First-principles data

InP (F-43m) at a substitutional S doping level of 7.3×10²⁰ cm⁻³ (P-site dopant fraction x = 3.7%), non-SOC calculation, ordered array of charge-neutral dopants, undoped r2SCAN+rVV10 cell parameters
functional: TASK on r2SCAN geometries
remark: the same calculation in HSE06 missed its lab check; the band is ill-defined at some k-points; the sampled k-points may miss some valleys
m*_e,opt: 0.297 m_e
Drude plasma frequency: 1.84 eV

heavily tellurium-doped silicon (Fd-3m, 3.12% of sites substituted, 1.5×10²¹ cm⁻³), neutral dopants arranged periodically, fixed undoped r2SCAN cell, without spin-orbit interaction
functional: HSE06 on r2SCAN geometries
remark: this method missed its lab check; the mass is rough, as the band is strongly mixed
m*_e,opt: 0.361 m_e
Drude plasma frequency: 3.44 eV

ZnO (P63mc) with I on 6.25% of the O sites (2.6×10²¹ cm⁻³), periodic array of neutral dopants, at the undoped r2SCAN lattice, no spin-orbit coupling
functional: r2SCAN
remark: the same calculation in HSE06 missed its lab check
m*_e,opt: 0.604 m_e
Drude plasma frequency: 2.46 eV

bulk SnO2 (P42/mnm) in which P substitutes for 6.25 mol% of the Sn (dopant density 1.7×10²¹ cm⁻³), neutral dopants arranged periodically, fixed undoped r2SCAN cell, without spin-orbit interaction
functional: r2SCAN
remark: the same calculation in HSE06 missed its lab check
m*_e,opt: 0.455 m_e
Drude plasma frequency: 2.29 eV

InAs (F-43m) at a substitutional Si doping level of 5.6×10²⁰ cm⁻³ (In-site dopant fraction x = 3.12%), non-SOC calculation, ordered array of charge-neutral dopants, undoped r2SCAN+rVV10 cell parameters
functional: LAK on r2SCAN geometries
remark: the same calculation in HSE06 missed its lab check; the sampled k-points may miss some valleys
m*_e,opt: 0.263 m_e
Drude plasma frequency: 1.71 eV

Nb-substituted ZnO (P63mc, Zn-site dopant fraction 6.25%, dopant concentration 2.6×10²¹ cm⁻³), neutral dopants arranged periodically, fixed undoped r2SCAN cell, without spin-orbit interaction
functional: r2SCAN
remark: the same calculation in HSE06 missed its lab check
m*_e,opt: 0.607 m_e
Drude plasma frequency: 2.45 eV

phosphorus-doped 4H-SiC (P6_3mc) containing 3.0×10²¹ cm⁻³ of substitutional P_Si (6.25% of that sublattice), ordered neutral k-site dopants, 4 C neighbors, undoped-host lattice (r2SCAN), site sym. 3m, w/o SOC
functional: LAK on r2SCAN geometries
remark: the same calculation in HSE06 missed its lab check; another form is close in energy, and other methods may prefer it
m*_e,opt: 0.529 m_e
Drude plasma frequency: 2.81 eV

GaAs (F-43m) with Ge on 1.56% of the Ga sites (3.4×10²⁰ cm⁻³), periodic array of neutral dopants, at the undoped r2SCAN lattice, no spin-orbit coupling
functional: TASK on r2SCAN geometries
remark: the same calculation in HSE06 missed its lab check; the sampled k-points may miss some valleys
m*_e,opt: 0.196 m_e
Drude plasma frequency: 1.55 eV

InAs (F-43m) with Sn on 1.56% of the In sites (2.8×10²⁰ cm⁻³), periodic array of neutral dopants, at the undoped r2SCAN+rVV10 lattice, no spin-orbit coupling
functional: LAK on r2SCAN geometries
remark: the same calculation in HSE06 missed its lab check; the sampled k-points may miss some valleys
m*_e,opt: 0.257 m_e
Drude plasma frequency: 1.22 eV

InGaZnO4 (R3m) with Ti on 11.1% of the Zn sites (1.4×10²¹ cm⁻³), crystal with Ga and Zn in separate layers, periodic array of neutral dopants, at the undoped r2SCAN lattice, no spin-orbit coupling
functional: r2SCAN
remark: the same calculation in HSE06 missed its lab check; dopant states pin the Fermi level, so the carrier count is an estimate
m*_e,opt: 0.550 m_e
Drude plasma frequency: 2.01 eV

4H-SiC (P63mc) with As on 1.56% of the C sites (7.6×10²⁰ cm⁻³), periodic array of neutral dopants, site beside 4 Si (hexagonal), at the undoped r2SCAN lattice, site symmetry 3m, no spin-orbit coupling
functional: LAK on r2SCAN geometries
remark: the same calculation in HSE06 missed its lab check; another form is close in energy, and other methods may prefer it
m*_e,opt: 0.434 m_e
Drude plasma frequency: 1.55 eV

Br-substituted ZnO (P63mc, O-site dopant fraction 6.25%, dopant concentration 2.6×10²¹ cm⁻³), neutral dopants arranged periodically, fixed undoped r2SCAN cell, without spin-orbit interaction
functional: r2SCAN
remark: the same calculation in HSE06 missed its lab check
m*_e,opt: 0.591 m_e
Drude plasma frequency: 2.48 eV

4H-SiC (P63mc) with Sb on 1.56% of the C sites (7.6×10²⁰ cm⁻³), periodic array of neutral dopants, site beside 4 Si (hexagonal), at the undoped r2SCAN lattice, site symmetry 3m, no spin-orbit coupling
functional: LAK on r2SCAN geometries
remark: the same calculation in HSE06 missed its lab check; another form is close in energy, and other methods may prefer it
m*_e,opt: 0.453 m_e
Drude plasma frequency: 1.52 eV

3C-SiC (F-43m) at a substitutional Te doping level of 7.6×10²⁰/cm³ (1.56% of C sites), neutral dopants arranged periodically, fixed undoped r2SCAN cell, without spin-orbit interaction
functional: HSE06 on r2SCAN geometries
remark: this method missed its lab check
m*_e,opt: 0.354 m_e
Drude plasma frequency: 2.43 eV

GaAs (F-43m) at a substitutional Sn doping level of 6.9×10²⁰ cm⁻³ (Ga-site dopant fraction x = 3.12%), neutral dopants arranged periodically, fixed undoped r2SCAN cell, without spin-orbit interaction
functional: TASK on r2SCAN geometries
remark: the same calculation in HSE06 missed its lab check; the mass is rough, as the band is strongly mixed; the sampled k-points may miss some valleys
m*_e,opt: 0.230 m_e
Drude plasma frequency: 2.03 eV

3C-SiC (F-43m) with Te on 3.12% of the C sites (1.5×10²¹ cm⁻³), periodic array of neutral dopants, at the undoped r2SCAN lattice, no spin-orbit coupling
functional: TASK on r2SCAN geometries
remark: the same calculation in HSE06 missed its lab check; the mass is rough, as the band is strongly mixed
m*_e,opt: 0.386 m_e
Drude plasma frequency: 3.29 eV

Hf-doped InGaZnO4 (R3m, 25% of Ga sites substituted, 3.1×10²¹ cm⁻³), non-SOC calculation, crystal with distinct Ga and Zn layers, ordered array of charge-neutral dopants, undoped lattice constants from r2SCAN
functional: HSE06 on r2SCAN geometries
remark: this method missed its lab check
m*_e,opt: 0.598 m_e
Drude plasma frequency: 2.66 eV

InGaZnO4 (R3m) with Sn on 25% of the Ga sites (3.1×10²¹ cm⁻³), crystal with Ga and Zn in separate layers, periodic array of neutral dopants, at the undoped r2SCAN lattice, no spin-orbit coupling
functional: TASK on r2SCAN geometries
remark: the same calculation in HSE06 missed its lab check
m*_e,opt: 0.692 m_e
Drude plasma frequency: 2.47 eV

GaAs (F-43m) at a substitutional S doping level of 8.1×10²⁰ cm⁻³ (As-site dopant fraction x = 3.7%), neutral dopants arranged periodically, fixed undoped r2SCAN cell, without spin-orbit interaction
functional: r2SCAN
remark: the same calculation in HSE06 missed its lab check; the sampled k-points may miss some valleys
m*_e,opt: 0.227 m_e
Drude plasma frequency: 2.22 eV

Nb-doped InGaZnO4 (R3m, 25% of Zn sites substituted, 3.1×10²¹ cm⁻³), non-SOC calculation, crystal with distinct Ga and Zn layers, ordered array of charge-neutral dopants, undoped lattice constants from r2SCAN
functional: r2SCAN
remark: the same calculation in HSE06 missed its lab check
m*_e,opt: 0.663 m_e
Drude plasma frequency: 2.52 eV

InAs (F-43m) at a substitutional Si doping level of 2.8×10²⁰ cm⁻³ (In-site dopant fraction x = 1.56%), non-SOC calculation, ordered array of charge-neutral dopants, undoped r2SCAN+rVV10 cell parameters
functional: TASK on r2SCAN geometries
remark: the same calculation in HSE06 missed its lab check; the sampled k-points may miss some valleys
m*_e,opt: 0.259 m_e
Drude plasma frequency: 1.22 eV

InAs (F-43m) at a substitutional S doping level of 6.6×10²⁰ cm⁻³ (As-site dopant fraction x = 3.7%), non-SOC calculation, ordered array of charge-neutral dopants, undoped r2SCAN+rVV10 cell parameters
functional: HSE06 on r2SCAN geometries
remark: this method missed its lab check; the sampled k-points may miss some valleys
m*_e,opt: 0.239 m_e
Drude plasma frequency: 1.95 eV

Ge (Fd-3m) doped with 0.781 at.% substitutional As (3.4×10²⁰ cm⁻³), periodic charge-neutral doping, pristine r2SCAN lattice constants, SOC not included, using the L-valley conduction band edge
functional: LAK on r2SCAN geometries
remark: the same calculation in HSE06 missed its lab check; the sampled k-points may miss some valleys
m*_e,opt: 0.156 m_e
Drude plasma frequency: 1.74 eV

Ge-substituted ZnO (P63mc, Zn-site dopant fraction 2.78%, dopant concentration 1.2×10²¹ cm⁻³), neutral dopants arranged periodically, fixed undoped r2SCAN cell, without spin-orbit interaction
functional: HSE06 on r2SCAN geometries
remark: this method missed its lab check
m*_e,opt: 0.515 m_e
Drude plasma frequency: 2.51 eV